Computed values

GGA-PBEsol run on TiO2 (anatase, 12 f.u.) with Ti partially replaced by 4 Mg and 8 Sb, lowest-energy configuration found, zero stress, space group Cm, ideal anatase axes with a ≤ b (remark: the same calculation in r2SCAN+rVV10 missed its lab check; the gap is narrow, which makes responses unsure) finished: soft-mode fraction of the ionic dielectric constant along a = 0.26, soft-mode fraction of the ionic dielectric constant along b = 0.29, fraction of the c-axis ionic permittivity due to the soft mode = 0.30